{"compound": "adsorbed CHOH splitting into adsorbed CH and OH on tetragonal MoSi2(110) with Mo/Si termination", "method": "harmonic transition-state theory on rev-vdW-DF2", "remark": "this method missed its lab check on barriers", "log10 of the forward rate constant in s⁻¹ at 200 °C": 12.4, "log10 of the forward rate constant in s⁻¹ at 300 °C": 12.5, "log10 of the forward rate constant in s⁻¹ at 400 °C": 12.6, "log10(k_rev/s⁻¹) at 300 °C, per site at unit coverages": -5.2}
{"compound": "CH3CH2CH2CH* → CH3CH2CH2C* + H* on Pt(111)", "method": "harmonic transition-state theory on optB88-vdW//rev-vdW-DF2", "remark": "the same calculation in rev-vdW-DF2 missed its lab check on barriers", "log10 of the forward rate constant in s⁻¹ at 200 °C": 10.5, "log10 of the forward rate constant in s⁻¹ at 300 °C": 10.8, "log10 of the forward rate constant in s⁻¹ at 400 °C": 11.1, "log10(k_rev/s⁻¹) at 300 °C, per site at unit coverages": 3.8}
{"compound": "SiH4* → SiH3* + H* step on Ni-terminated δ-Ni2Si(100), indexed with b < a < c, at an Si precoverage of 13.4 nm⁻²", "system": "1.05 nm² cell", "method": "harmonic transition-state theory on optB88-vdW//rev-vdW-DF2", "remark": "the same calculation in rev-vdW-DF2 missed its lab check on clean surfaces' barriers; the surface itself rearranges", "log10 of the forward rate constant in s⁻¹ at 200 °C": 4.4, "log10 of the forward rate constant in s⁻¹ at 300 °C": 5.6, "log10 of the forward rate constant in s⁻¹ at 400 °C": 6.5, "log10(k_rev/s⁻¹) at 300 °C, per site at unit coverages": -3.1, "log10 of the reactive uptake coefficient per gas-surface collision at T = 300 °C": -5.3}
{"compound": "CH(a) → C(a) + H(a) step on a Ni2Al3(10-11) slab with Al termination", "method": "harmonic transition-state theory on rev-vdW-DF2", "remark": "this method missed its lab check on barriers", "log10 of the forward rate constant in s⁻¹ at 200 °C": -6.3, "log10 of the forward rate constant in s⁻¹ at 300 °C": -2.9, "log10 of the forward rate constant in s⁻¹ at 400 °C": -0.5, "log10(k_rev/s⁻¹) at 300 °C, per site at unit coverages": 1.2}
{"compound": "surface step Ni(CH2CHCH2)* → Ni* + CH2CHCH2* on the Si-terminated (111) facet of NiSi2 at 7.8 Si/nm² precoverage", "system": "1.15 nm² cell", "method": "harmonic transition-state theory on optB88-vdW//rev-vdW-DF2", "remark": "the same calculation in rev-vdW-DF2 missed its lab check on clean surfaces' barriers; the surface itself rearranges; the saddle has no imaginary mode on a rigid slab; DFT didn't follow the whole path", "log10 of the forward rate constant in s⁻¹ at 200 °C": 2.0, "log10 of the forward rate constant in s⁻¹ at 300 °C": 4.1, "log10 of the forward rate constant in s⁻¹ at 400 °C": 5.6, "log10(k_rev/s⁻¹) at 300 °C, per site at unit coverages": 2.2}
{"compound": "on Rh(100), the step SiHOC(CH3)(CHC(CH3)(O))(a) → acac(a) + SiH(a)", "system": "acac: acetylacetonate", "method": "harmonic transition-state theory on rev-vdW-DF2", "remark": "this method missed its lab check on barriers; the barrier may be too low, as DFT didn't follow the whole path", "log10 of the forward rate constant in s⁻¹ at 200 °C": 9.0, "log10 of the forward rate constant in s⁻¹ at 300 °C": 9.6, "log10 of the forward rate constant in s⁻¹ at 400 °C": 10.1, "log10(k_rev/s⁻¹) at 300 °C, per site at unit coverages": 6.3}
{"compound": "reaction Al(N(CH3)2)(EtCp)* → Al(N(CH3)2)* + (EtCp)* on Al-terminated NiAl(100)", "method": "harmonic transition-state theory on r²SCAN+rVV10//rev-vdW-DF2", "remark": "the same calculation in rev-vdW-DF2 missed its lab check on barriers; an adsorbate's ring lies on the surface, and has nearly left its metal; the barrier may be far too high, as the top wasn't joined to the reactant; no saddle, as the path falls straight to the products", "log10 of the forward rate constant in s⁻¹ at 200 °C": 5.4, "log10 of the forward rate constant in s⁻¹ at 300 °C": 7.0, "log10 of the forward rate constant in s⁻¹ at 400 °C": 8.1}
{"compound": "HCOOH* dissociation into CHOH* + O* on the Ir(111) surface at an acac coverage of 1.9 nm⁻²", "system": "1.61 nm² cell, acac: acetylacetonate", "method": "harmonic transition-state theory on optB88-vdW//rev-vdW-DF2", "remark": "the same calculation in rev-vdW-DF2 missed its lab check on clean surfaces' barriers", "log10 of the forward rate constant in s⁻¹ at 200 °C": 1.6, "log10 of the forward rate constant in s⁻¹ at 300 °C": 3.4, "log10 of the forward rate constant in s⁻¹ at 400 °C": 4.6, "log10(k_rev/s⁻¹) at 300 °C, per site at unit coverages": 6.8}
{"compound": "SiH3Cl* → SiH2Cl* + H* on Si-terminated IrSi(011) (b < a < c) with 10.2 F nm⁻² preadsorbed", "system": "1.57 nm² cell", "method": "harmonic transition-state theory on rev-vdW-DF2", "remark": "this method missed its lab check on clean surfaces' barriers; the surface itself rearranges; the layer rearranges into a lower form than its reference; an adsorbed state may be short-lived; it may split as it lands; the layer has a lower arrangement that the search missed; the saddle has no imaginary mode on a rigid slab; counts from the reactant's rearranged layer; the top may be too high, as its layer is in a higher form than the reactant's; the search may have missed a lower arrangement of the layer; may include a further rebuilding of the surface; DFT didn't follow the whole path; may be too fast, as any rise to the separated fragments isn't counted", "log10 of the forward rate constant in s⁻¹ at 200 °C": 9.3, "log10 of the forward rate constant in s⁻¹ at 300 °C": 9.8, "log10 of the forward rate constant in s⁻¹ at 400 °C": 10.1}
{"compound": "surface reaction CH3CCH* → CH3CC* + H* over θ-CuAl2(101) (Al/Cu termination)", "method": "harmonic transition-state theory on optB88-vdW//rev-vdW-DF2", "remark": "the same calculation in rev-vdW-DF2 missed its lab check on barriers", "log10 of the forward rate constant in s⁻¹ at 200 °C": -3.6, "log10 of the forward rate constant in s⁻¹ at 300 °C": -0.6, "log10 of the forward rate constant in s⁻¹ at 400 °C": 1.5, "log10(k_rev/s⁻¹) at 300 °C, per site at unit coverages": 4.8, "log10 of the reactive uptake coefficient per gas-surface collision at T = 300 °C": -1.3}
{"compound": "reaction HfNCl* + H* → HfN* + HCl* on Hf/N-terminated HfN(100)", "method": "harmonic transition-state theory on r²SCAN+rVV10//rev-vdW-DF2", "remark": "the same calculation in rev-vdW-DF2 missed its lab check on barriers; freeing the products takes more than this barrier; the path's real top is probably higher; only an estimate, as no saddle converged; a reactant or product has no intact minimum", "log10 of the forward rate constant in site⁻¹ s⁻¹ at 200 °C and unit coverages": -22.2, "log10 of the forward rate constant in site⁻¹ s⁻¹ at 300 °C and unit coverages": -15.8, "log10 of the forward rate constant in site⁻¹ s⁻¹ at 400 °C and unit coverages": -11.4}
{"compound": "reaction Ru(cod)(CO)3* → Ru(CO)3* + cod* on Ru(0001) precovered with 7.5 NH per nm²", "system": "1.59 nm² cell, cod: 1,5-cyclooctadiene", "method": "harmonic transition-state theory on optB88-vdW//rev-vdW-DF2", "remark": "the same calculation in rev-vdW-DF2 missed its lab check on clean surfaces' barriers; it may split as it lands; the layer has a lower arrangement that the search missed; only an estimate, as no saddle converged; may be too fast, as any rise to the separated fragments isn't counted", "log10 of the forward rate constant in s⁻¹ at 200 °C": -6.5, "log10 of the forward rate constant in s⁻¹ at 300 °C": -2.6, "log10 of the forward rate constant in s⁻¹ at 400 °C": 0.2}
{"compound": "reaction CoCl2* + Si* → CoCl* + SiCl* on Co/Si-terminated CoSi(100) precovered with 13.7 Si per nm²", "system": "1.17 nm² cell", "method": "harmonic transition-state theory on optB88-vdW//rev-vdW-DF2", "remark": "the same calculation in rev-vdW-DF2 missed its lab check on clean surfaces' barriers; it may split as it lands; the surface itself rearranges; the barrier may be too high, as the path starts above the reactants' lowest state; a lower path, on which other bonds change too, may exist; the path may rise further; the barrier may be too low, as DFT didn't follow the whole path; only an estimate, as no saddle converged", "log10 of the forward rate constant in site⁻¹ s⁻¹ at 200 °C and unit coverages": 1.3, "log10 of the forward rate constant in site⁻¹ s⁻¹ at 300 °C and unit coverages": 3.4, "log10 of the forward rate constant in site⁻¹ s⁻¹ at 400 °C and unit coverages": 4.9}
{"compound": "Al(C2H5)3Cl_ads + Cu_ads → Al(C2H5)2Cl_ads + Cu(C2H5)_ads on the η2-CuAl(001) surface (axes b < c < a) terminated by both Al and Cu", "method": "harmonic transition-state theory on r²SCAN+rVV10//rev-vdW-DF2", "remark": "the same calculation in rev-vdW-DF2 missed its lab check on barriers; the saddle is only one stage's, and another may be higher; DFT didn't follow the whole path", "log10 of the forward rate constant in site⁻¹ s⁻¹ at 200 °C and unit coverages": 7.0, "log10 of the forward rate constant in site⁻¹ s⁻¹ at 300 °C and unit coverages": 8.1, "log10 of the forward rate constant in site⁻¹ s⁻¹ at 400 °C and unit coverages": 8.8, "log10(k_rev/s⁻¹) at 300 °C, per site at unit coverages": -1.2}
{"compound": "reaction Ti(NH3)CpCl2* → Ti(NH3)CpCl* + Cl* on N/Ti-terminated TiN(100)", "method": "harmonic transition-state theory on RPBE//rev-vdW-DF2", "log10 of the forward rate constant in s⁻¹ at 200 °C": 11.2, "log10 of the forward rate constant in s⁻¹ at 300 °C": 11.4, "log10 of the forward rate constant in s⁻¹ at 400 °C": 11.6}
{"compound": "the reaction CH3N* → CH3* + N* on Sc/Si-terminated ScSi(010) (axes c < a < b)", "method": "harmonic transition-state theory on RPBE//rev-vdW-DF2", "log10 of the forward rate constant in s⁻¹ at 200 °C": -1.3, "log10 of the forward rate constant in s⁻¹ at 300 °C": 1.4, "log10 of the forward rate constant in s⁻¹ at 400 °C": 3.3, "log10(k_rev/s⁻¹) at 300 °C, per site at unit coverages": -4.6}
{"compound": "reaction Ru(dmbd)(CO)3* → Ru(CO)3* + dmbd* on Al-terminated RuAl(100) precovered with 22.3 Ru per nm²", "system": "1.61 nm² cell, dmbd: 2,3-dimethylbutadiene", "method": "harmonic transition-state theory on RPBE//rev-vdW-DF2", "remark": "an adsorbed state may be short-lived; it may split as it lands; the surface itself rearranges; may include the slab's own magnetism; the layer rearranges into a higher form than its reference, and a lower one may exist; the search may have missed a lower arrangement of the layer; no saddle was found on the path; may be too fast, as any rise to the separated fragments isn't counted", "log10 of the forward rate constant in s⁻¹ at 200 °C": 7.6, "log10 of the forward rate constant in s⁻¹ at 300 °C": 8.6, "log10 of the forward rate constant in s⁻¹ at 400 °C": 9.4}
{"compound": "SiFI2* dissociation to SiFI* + I* on the CoSi2(110) surface exposing both Co and Si", "method": "harmonic transition-state theory on rev-vdW-DF2", "remark": "this method missed its lab check on barriers", "log10 of the forward rate constant in s⁻¹ at 200 °C": 11.4, "log10 of the forward rate constant in s⁻¹ at 300 °C": 11.6, "log10 of the forward rate constant in s⁻¹ at 400 °C": 11.7, "log10(k_rev/s⁻¹) at 300 °C, per site at unit coverages": 9.8}
{"compound": "reaction Hf(CH3)2Cp2* + H* → Hf(CH3)Cp2* + CH4* on Si-terminated HfSi(210) (axes b < c < a)", "method": "harmonic transition-state theory on r²SCAN+rVV10//rev-vdW-DF2", "remark": "the same calculation in rev-vdW-DF2 missed its lab check on barriers; the saddle is only one stage's, and another may be higher; DFT didn't follow the whole path", "log10 of the forward rate constant in site⁻¹ s⁻¹ at 200 °C and unit coverages": -3.5, "log10 of the forward rate constant in site⁻¹ s⁻¹ at 300 °C and unit coverages": -0.5, "log10 of the forward rate constant in site⁻¹ s⁻¹ at 400 °C and unit coverages": 1.5, "log10(k_rev/s⁻¹) at 300 °C, per site at unit coverages": -8.3}
{"compound": "the reaction Ti(CH3)2Cp2* → Ti(CH3)2(Cp)* + (Cp)* on Si-terminated C54-TiSi2(111) precovered with 7.7 CH3 per nm²", "system": "1.82 nm² cell", "method": "harmonic transition-state theory on r²SCAN+rVV10//rev-vdW-DF2", "remark": "the same calculation in rev-vdW-DF2 missed its lab check on clean surfaces' barriers; the surface itself rearranges; only an estimate, as no saddle converged; may be too fast, as any rise to the separated fragments isn't counted", "log10 of the forward rate constant in s⁻¹ at 200 °C": -12.1, "log10 of the forward rate constant in s⁻¹ at 300 °C": -7.2, "log10 of the forward rate constant in s⁻¹ at 400 °C": -3.8, "log10 of the probability of reaction per impinging gas molecule at 300 °C, provided the layer does not block it": -19.5}
{"compound": "the reaction CH2NH2* → CH2* + NH2* on Ni/Si-terminated NiSi(010) (axes b < a < c)", "method": "harmonic transition-state theory on RPBE//rev-vdW-DF2", "log10 of the forward rate constant in s⁻¹ at 200 °C": 2.6, "log10 of the forward rate constant in s⁻¹ at 300 °C": 4.7, "log10 of the forward rate constant in s⁻¹ at 400 °C": 6.2, "log10(k_rev/s⁻¹) at 300 °C, per site at unit coverages": -0.4}
{"compound": "reaction Mo((CH3)3CN)2(NH3)* → Mo((CH3)3CNH)((CH3)3CN)(NH2)* on Mo/N-terminated β-Mo2N(001)", "method": "harmonic transition-state theory on rev-vdW-DF2", "remark": "this method missed its lab check on barriers; the program warned about an electronic state", "log10 of the forward rate constant in s⁻¹ at 200 °C": 3.4, "log10 of the forward rate constant in s⁻¹ at 300 °C": 4.9, "log10 of the forward rate constant in s⁻¹ at 400 °C": 5.9, "log10 of the reverse rate constant in s⁻¹ at 300 °C": 2.3}
{"compound": "the reaction CH3CH2I* → CH2CH2I* + H* on Mo(110) precovered with 10.7 F per nm²", "system": "1.12 nm² cell", "method": "harmonic transition-state theory on optB88-vdW//rev-vdW-DF2", "remark": "the same calculation in rev-vdW-DF2 missed its lab check on clean surfaces' barriers; the layer has a lower arrangement that the search missed; the barrier may be too high, as the path starts above the reactants' lowest state; the layer rearranges into a higher form than its reference, and a lower one may exist", "log10 of the forward rate constant in s⁻¹ at 200 °C": 2.2, "log10 of the forward rate constant in s⁻¹ at 300 °C": 3.9, "log10 of the forward rate constant in s⁻¹ at 400 °C": 5.1}
{"compound": "elementary step SiCl4(ads) → SiCl3(ads) + Cl(ads) on CsCl-structured RuSi(110) terminated by both Ru and Si, at PF3 precoverage of 3.1 nm⁻²", "system": "0.97 nm² cell", "method": "harmonic transition-state theory on r²SCAN+rVV10//rev-vdW-DF2", "remark": "the same calculation in rev-vdW-DF2 missed its lab check on clean surfaces' barriers; DFT didn't follow the whole path; may be too fast, as any rise to the separated fragments isn't counted", "log10 of the forward rate constant in s⁻¹ at 200 °C": 0.3, "log10 of the forward rate constant in s⁻¹ at 300 °C": 2.4, "log10 of the forward rate constant in s⁻¹ at 400 °C": 3.8, "log10 of the probability of reaction per impinging gas molecule at 300 °C, provided the layer does not block it": -8.1}
{"compound": "reaction Sc(Me-amd)Cp2* → ScCp2* + Me-amd* on Al/Sc-terminated Al3Sc(111) precovered with 6.9 CH3 per nm²", "system": "2.03 nm² cell, Me-amd: N,N'-dimethylacetamidinate", "method": "harmonic transition-state theory on RPBE//rev-vdW-DF2", "remark": "the layer rearranges into a higher form than its reference, and a lower one may exist; DFT didn't follow the whole path; may be too fast, as any rise to the separated fragments isn't counted; the reactant is unbound in this method, so this means little", "log10 of the forward rate constant in s⁻¹ at 200 °C": -34.6, "log10 of the forward rate constant in s⁻¹ at 300 °C": -26.8, "log10 of the forward rate constant in s⁻¹ at 400 °C": -21.3}
{"compound": "W(CH3)(CH)(ads) → W(CH)(ads) + CH3(ads) on W(110)", "method": "harmonic transition-state theory on RPBE//rev-vdW-DF2", "log10 of the forward rate constant in s⁻¹ at 200 °C": 5.5, "log10 of the forward rate constant in s⁻¹ at 300 °C": 6.7, "log10 of the forward rate constant in s⁻¹ at 400 °C": 7.6, "log10(k_rev/s⁻¹) at 300 °C, per site at unit coverages": 8.8}
{"compound": "SiH2I2(ads) → SiH2I(ads) + I(ads) on TaSi2(10-12) (Si termination, Br precoverage 7.9 nm⁻²)", "system": "1.53 nm² cell", "method": "harmonic transition-state theory on RPBE//rev-vdW-DF2", "remark": "the surface itself rearranges; an adsorbed state may be short-lived; it may split as it lands; the layer has a lower arrangement that the search missed; the layer rearranges into a higher form than its reference, and a lower one may exist; may include a further rebuilding of the surface; only an estimate, as no saddle converged; the reactant is unbound in this method, so this means little", "log10 of the forward rate constant in s⁻¹ at 200 °C": -27.4, "log10 of the forward rate constant in s⁻¹ at 300 °C": -20.5, "log10 of the forward rate constant in s⁻¹ at 400 °C": -15.7}
{"compound": "the reaction TaCl5* → TaCl4* + Cl* on Al-terminated Al3Ta(110) precovered with 5.0 C2H5 per nm²", "system": "1.4 nm² cell", "method": "harmonic transition-state theory on r²SCAN+rVV10//rev-vdW-DF2", "remark": "the same calculation in rev-vdW-DF2 missed its lab check on clean surfaces' barriers; the layer rearranges into a higher form than its reference, and a lower one may exist; no saddle was found on the path; may be too fast, as any rise to the separated fragments isn't counted", "log10 of the forward rate constant in s⁻¹ at 200 °C": 6.0, "log10 of the forward rate constant in s⁻¹ at 300 °C": 7.5, "log10 of the forward rate constant in s⁻¹ at 400 °C": 8.6, "log10 of the probability of reaction per impinging gas molecule at 300 °C, provided the layer does not block it": -5.6}
{"compound": "the reaction CoCl2* → CoCl* + Cl* on Al/Co-terminated CoAl(110) precovered with 6.6 CH3 per nm²", "system": "0.91 nm² cell", "method": "harmonic transition-state theory on RPBE//rev-vdW-DF2", "remark": "the layer rearranges into a higher form than its reference, and a lower one may exist", "log10 of the forward rate constant in s⁻¹ at 200 °C": 5.0, "log10 of the forward rate constant in s⁻¹ at 300 °C": 6.3, "log10 of the forward rate constant in s⁻¹ at 400 °C": 7.3}